Pb3Sn2SeTe4 (Imm2), (100) surface, 8.9 Å film / LDA (remark: doubtful: it includes the strain energy of another functional's geometry) / surface formation energy: 0.39 J m-2
Zr4Pd4SnGeSi2 (Pm) / HSE06 / lattice constant a: 7.526 Å / lattice parameter b: 4.342 Å / c: 7.532 Å / ρ: 7.429 g/cm^3 / mean nearest-neighbour distance: 2.615 Å / mean interatomic distance between palladium and its 8 nearest neighbouring atoms: 2.661 Å
trigonal Ga15Al9Se12PS11 (P31m) / r²SCAN+D3(BJ) (remark: doubtful) / max. atomic spin moment m_s: 0.033 μB
Mn (Fm-3m), Zn substituting for Mn, 1 in 27 / PBEsol / energy of substitution: 0.37 eV